First-principles data

optB86b-vdW on r2SCAN geometries gives zirconium diffusion via vacancies in cubic RhAl (space group Pm$\bar{3}$m) (Al sublattice, paired with V_Al, rich limits at the elemental references or the onset of spontaneous vacancy formation, other compounds not considered) (remark: the same calculation in r2SCAN missed its lab check; diffusion in real samples may be far faster) a Q with thermal equilibrium vacancies (Rh-rich limit) of 2.18 eV and a Q with thermal equilibrium vacancies (Al-rich limit) of 3.91 eV.
r²SCAN gives Y migration by the vacancy mechanism in Ru2Al3 (space group I4/mmm) (on Al's site, paired with a vacancy of Al, rich limits set by the pure elements or spontaneous vacancies, ignoring other compounds) (remark: this method missed its lab check; an upper bound; diffusion in real samples may be far faster) a Q with thermal equilibrium vacancies (Ru-rich limit) of 3.40 eV and a Q with thermal equilibrium vacancies (Al-rich limit) of 4.68 eV.